amorphous SiO2 with 4.1 OH/nm², reaction O-[C3H9Si]* + RuCp2 → O-Ru(C5H5)* + [C3H9Si]C5H5 (RuCp2 = bis(cyclopentadienyl)ruthenium) at a full inhibitor layer of (dimethylamino)trimethylsilane (bound by SiMe3(NMe2) + H* → SiC3H9* + C2H7N; 2.8 per nm²), less one molecule per cell,, A = 1.45 nm², P = 10 Pa by transition-state theory on ωB97M-V//r²SCAN+rVV10 (remark: not checked against measurements; a higher saddle may lie on the way; an unconfirmed saddle; one patch of a glass that a learned potential made; the slab has a lower form; with estimated vibrations) => log10 of the rate constant of the reaction from the adsorbed state in s⁻¹ (250 °C) -28.0